| crystal | symmetry | system | theory | remark | result |
|---|---|---|---|---|---|
| Y₃Pd₄Ga₄ | C2/m | neutral antisite Ga on the Pd sublattice (9-fold site), 33-atom cell, chemical potentials of the pure elements | r²SCAN | - | formation enthalpy 0.40 eV |
| Zr₂TiAl₃(101̄0) slab | P6₃/mmc | 9.3 Å thick | HSE06 | - | calculated bandgap 0.00 eV |
| In2AlP3 | P21 | neutral P vacancy (next to 3 Al and 1 In), 24-atom cell | BEEF-vdW | doubtful | net μ_spin per cell 0.439 μ_B; largest single-site spin moment (m_max) 0.041 μ_B |
| Ga₃Al₃N₅As | P3m1 | - | rev-vdW-DF2 | - | D(E) averaged from about 0.4 eV below to about 0.4 eV above EF 0.141 states/eV per atom |